{"formula": "Ti4MoN5", "sg": "R-3m", "xc": "DFT-PBEsol", "remark": "doubtful", "D(E) averaged from about 0.2 eV below to about 0.2 eV above E_F [states/eV per atom]": 0.410}